{"formula": "FeCrTe5", "sg": "P21/c", "xc": "r2SCAN+rVV10", "density [g/cm³]": 6.72, "energy above competing phases [meV/atom]": 32, "cohesive energy [eV/atom]": 3.20, "states at Fermi level [per eV per atom]": 0.09}